We ran transition-state theory on optB88-vdW//r2SCAN+rVV10 (no better than guessing on published processes) on the initial uptake of MoCl5 after the inhibitor acetylacetone (enol) (100 Pa; a layer with a one-molecule gap in each cell wherever it stays) on bare Mo(110) vs. AlN(0001) with θ(NH2) = 0.75 and θ(NH3) = 0.25 per top Al atom (gas-phase precursor at a pressure of 10 Pa) (remark: r2SCAN+rVV10 missed its lab check on sticking probabilities; first steps on ideal surfaces, not a film's selectivity; this approach missed its lab check on selectivity; uptake on AlN may be too low; uptake on Mo(110) may be too high) and found that its lg of the substrate-to-substrate uptake rate ratio, Mo(110) divided by AlN, T = 250 °C is 2.9, its lg of the substrate-to-substrate uptake rate ratio, Mo(110) divided by AlN, T = 400 °C is 3.4 and its lg of the substrate-to-substrate uptake rate ratio, Mo(110) divided by AlN, T = 550 °C is 3.6.